HSE06-D3(BJ)//r2SCAN+rVV10 with a ωB97M-V cluster correction run on H-covered Si(111), reaction BCl3(g) + H* → BCl2* + HCl(g) (exchange with a surface group; the two bonds swap partners) at a surface Si atom, 1.15 nm² cell (remark: not checked against measurements) finished: binding energy of the reactant to the surface (negative if bound) = -0.32 eV, overall reaction energy ΔE (isolated reactants → isolated products) = 0.56 eV, reaction energy ΔEr before product desorption, referenced to the separated reactants = 0.38 eV, energy cost of releasing the product molecule from the surface into the gas phase = 0.18 eV
RPBE//r2SCAN+rVV10 run on amorphous SiO2 surface bearing 4.1 OH per square nanometer, etch step (*O)2SiF2 + H(g) → (*O)SiF2• + *OH (H• breaking the Si-O back bond, from the O side; once the site has reacted with 1 HF), initial bond lengths of one Si at the site: Si–F 1.57, 1.58 Å and Si–O 1.60, 1.61 Å, 1.61 Å bond cleaved, 1.45 nm² cell (remark: not checked against measurements; one patch of a glass that a learned potential made; one site of one small amorphous model; the surface is metastable, as it has a lower form) finished: adsorption energy ΔE_ads of the unreacted species (more negative = more strongly bound) = 0.05 eV, product energy relative to the separated reactants = 0.30 eV